Calculated properties

According to r²SCAN, ordered Ta₀.₅Nb₀.₅O₂ [C2/m] has a κL along a at 300 K (BTE, r2SCAN) of 9.92 W/m-K, a lattice thermal cond. κ_latt ∥ b (T = 300 K, r2SCAN, Boltzmann eq.) of 14.79 W/m-K, a phonon thermal conductivity along the c axis at 300 K from r2SCAN Boltzmann transport calculations of 9.54 W/m-K, a r2SCAN BTE mean free path Λ50 at 50% thermal conductivity accumulation at 300 K of 59.3 nm, an average LTC at 300 K excluding isotope scattering, from r2SCAN Boltzmann transport calculations of 11.30 W/m-K and a Γ_4ph/Γ_total of heat-carrying phonons at 300 K (r2SCAN, BTE) of 4.5 %.